First-principles data

Compound, Symmetry, System, Theory, Remark, Average electron effective mass [m_0]
C6H8N2O4S, P21/m, -, rev-vdW-DF2, doubtful, 2.84
C24H28N2O4, C2/c, at 1 GPa, HSE06+D3(BJ), -, 1.48
Ba2GaNbO6, P4/mmm, -, DFT (PBEsol), doubtful, 0.41
octasulfur monoxide (S8O), Pca21, at 8 GPa, rev-vdW-DF2, -, 0.98